Calculated properties

[HSE06] AcScSeO6 (P312), on the lattice of AcScTeO6: theoretical band gap = 3.72 eV